{"compound": "stibnite Sb2S3", "space_group": "Pnma", "system": "interstitial Ti, with the pure elements as reservoirs", "method": "r2SCAN+rVV10 with HSE06 band edges", "remark": "a lower state may be missing; not checked against measurements", "formation energy with Fermi level in mid gap [eV]": -1.87, "most stable charge with Fermi level in mid gap [e]": 4}
{"compound": "the gas-phase dissociative electron attachment e⁻ + Sn(hmds)(OH) → Sn(OH) + hmds⁻", "system": "hmds: bis(trimethylsilyl)amido", "method": "r2SCAN-D4//ωB97X-D3(BJ)", "remark": "not checked against measurements", "thermochemical threshold energy at 0 K [eV]": 0.88}